crystal, symmetry, case, theory, remark, result
Sr12Ag2MgIn, "Cmmm, no. 65", -, r²SCAN, -, average DOS within approximately ±0.4 eV of the Fermi level 0.955 states/eV per atom
La2YMn4Sn4, Immm, at 4 GPa, PBEsol, not the ground state, average DOS within approximately ±0.4 eV of the Fermi level 1.000 states/eV per atom; DOS spin polarization near EF -29.16 %; largest on-site spin moment 2.981 μB
In3TeSeS2, P-1, P-1 order with 80% unlike pairs, PBEsol, -, average DOS within approximately ±0.4 eV of the Fermi level 0.206 states/eV per atom
Y2Co3RhB4C2, "C222, no. 21", -, LDA, "doubtful: the average over energy may be far from the value at the Fermi level itself, and can even change the other way", average DOS within approximately ±0.4 eV of the Fermi level 0.695 states/eV per atom
Au2InSn, R3m, -, PBEsol, doubtful, average DOS within approximately ±0.4 eV of the Fermi level 0.375 states/eV per atom
Ti5Mo3, P4/mmm, -, BEEF-vdW, -, average DOS within approximately ±0.4 eV of the Fermi level 1.495 states/eV per atom
Bi3RuFe2O9, "C2/m, no. 12", -, BLYP, -, average DOS within approximately ±0.4 eV of the Fermi level 0.643 states/eV per atom; DOS spin polarization near EF -31.64 %; largest on-site spin moment 3.316 μB
Ga5AlN4As2, "Cm, no. 8", -, PBEsol, -, average DOS within approximately ±0.4 eV of the Fermi level 0.107 states/eV per atom
CuNbMo14, "Cmmm, no. 65", -, r²SCAN, -, average DOS within approximately ±0.4 eV of the Fermi level 0.625 states/eV per atom
Zr5NbC5, "C2/m, no. 12", -, HSE06, -, average DOS within approximately ±0.4 eV of the Fermi level 0.258 states/eV per atom
PdPt3Sn8, Pm-3m, -, LAK, doubtful, average DOS within approximately ±0.4 eV of the Fermi level 0.367 states/eV per atom
TaV3B4, "Pm, no. 6", -, LDA, -, average DOS within approximately ±0.4 eV of the Fermi level 0.317 states/eV per atom